crystal & space group & case & functional & remark & result \\
\hline
cubic Laves phase Au$_2$Pb & - & ε$_{biax}$ = +3.6% in the (110) plane & SCAN & - & energy relative to the unstrained cell 15.40 meV/atom; mean in-plane stress, positive in tension 3.361 GPa \\
Hg4ZnTe5 & I-4m2 & +2.25% biaxial strain in the (110) plane, other dimensions held & PET-OMAD-S (machine-learned potential) & - & energy relative to the unstrained cell 8.938 meV/atom; mean in-plane stress, positive in tension 1.817 GPa \\
Pt$_3$In$_2$ & #194 & -2.25% uniaxial strain parallel to [0001] & PET-OMAD-S (machine-learned potential) & - & energy relative to the unstrained cell 4.935 meV/atom; uniaxial stress, positive in tension -3.954 GPa \\
Ta$_4$NiAl$_{11}$ & #21 & ε$_{biax}$ = -1% in the (001) plane & SevenNet-0 (machine-learned potential) & - & energy relative to the unstrained cell 2.297 meV/atom; mean in-plane stress, positive in tension -2.449 GPa \\
cubic SrTiO3 & Pm-3m & +1.5% biaxial strain in the (001) plane & PBEsol & - & energy relative to the unstrained cell 5.856 meV/atom; mean in-plane stress, positive in tension 5.418 GPa \\
ordered Ge$_{0.375}$Si$_{0.625}$ & #38 & biaxially strained by +4.5% in the (001) plane, cell otherwise fixed & GFN1-xTB (tight binding) & - & energy relative to the unstrained cell 42.72 meV/atom; mean in-plane stress, positive in tension 5.698 GPa \\
In$_5$N$_2$P$_3$ & #8 & ε$_{biax}$ = -3% in the (11-20) plane & PET-OMat-S (machine-learned potential) & - & energy relative to the unstrained cell 17.55 meV/atom; mean in-plane stress, positive in tension -4.334 GPa \\
Pd$_5$NiGe$_3$ & #38 & biaxially strained by -2.4% in the (001) plane, cell otherwise fixed & SevenNet-l3i5 (machine-learned potential) & - & energy relative to the unstrained cell 18.80 meV/atom; mean in-plane stress, positive in tension -9.085 GPa \\
InGaAlSb$_3$ & #156 & +2% uniaxial strain parallel to [1-100] & PBEsol & - & energy relative to the unstrained cell 2.149 meV/atom; uniaxial stress, positive in tension 1.281 GPa \\
In2GaAlO6 & P-6m2 & +2.4% uniaxial strain along [0001], other dimensions held & PBEsol & - & energy relative to the unstrained cell 5.334 meV/atom; uniaxial stress, positive in tension 6.670 GPa \\
ordered Ge$_{0.5}$Si$_{0.5}$O$_2$ & #65 & +1.2% uniaxial strain parallel to [100] & r2SCAN & - & energy relative to the unstrained cell 1.922 meV/atom; uniaxial stress, positive in tension 5.935 GPa \\
ZnV$_2$O$_6$ & #5 & ε$_{biax}$ = +2.25% in the (001) plane & r2SCAN & doubtful: it includes the strain energy of another functional's geometry & energy relative to the unstrained cell 4.357 meV/atom \\
Ga2PSb & R3m & -3.6% biaxial strain in the (11-20) plane & PBE & - & energy relative to the unstrained cell 26.91 meV/atom; mean in-plane stress, positive in tension -4.780 GPa \\
W$_3$GaN & #221 & -3.6% uniaxial strain parallel to [001] & PET-OMat-S (machine-learned potential) & - & energy relative to the unstrained cell 30.32 meV/atom; uniaxial stress, positive in tension -19.44 GPa \\
27R-SiC & - & biaxially strained by +3% in the (0001) plane, cell otherwise fixed & Tersoff (force field) & - & energy relative to the unstrained cell 32.25 meV/atom; mean in-plane stress, positive in tension 16.46 GPa \\
ordered MgS$_{0.25}$Se$_{0.75}$ & #6 & -2.4% uniaxial strain parallel to [001] & PBEsol & - & energy relative to the unstrained cell 1.926 meV/atom; uniaxial stress, positive in tension -0.979 GPa \\